MgLi2SiS2Se2 (Pm), Pm order with 50% unlike pairs
functional: HSE06
calculated band gap: 3.6 eV